Crystal & Symmetry & Case & Functional & Calculated band gap [eV] \\
\hline
Ca₄IrPt(001) slab & C2/c & 7.8 Å slab & DFT (PBEsol) & 0.00 \\
Zr₅TiIr₂ & P4̄m2 & - & DFT (PBEsol) & 0.00 \\